Computed values

1. F1 O4 Th1 V1 [C2/m]: r2SCAN mean Bader atomic volume of thorium 17.1 Å³, mean Bader atomic volume of vanadium 7.7 Å³, mean Bader atomic volume of oxygen 16.9 Å³, mean Bader atomic volume of fluorine 16.2 Å³
2. intermetallic Pt$_{7}$InSn$_{2}$Bi$_{2}$ [I4/mmm]: r2SCAN mean Bader atomic volume of platinum 21.1 Å³, mean Bader atomic volume of indium 12.9 Å³, mean Bader atomic volume of tin 22.7 Å³, mean Bader atomic volume of bismuth 24.3 Å³
3. calcium magnesium germanide (CaMg$_{3}$Ge$_{2}$) [C2/m]: r2SCAN mean Bader atomic volume of calcium 15.9 Å³, mean Bader atomic volume of magnesium 8.5 Å³, mean Bader atomic volume of germanium 45.9 Å³
4. intermetallic Y$_{3}$Mg$_{3}$AgZn$_{2}$ [P-62m]: r2SCAN mean Bader atomic volume of yttrium 18.9 Å³, mean Bader atomic volume of magnesium 9.5 Å³, mean Bader atomic volume of silver 44.5 Å³, mean Bader atomic volume of zinc 38.4 Å³